[r2SCAN] InAl3Sb4 (P-43m), at 3 GPa: mean atomic volume = 29.3 Å^3/atom
[LDA] YLuTa2O8 (C2): hole effective mass (harmonic mean over directions) = 1.782 m0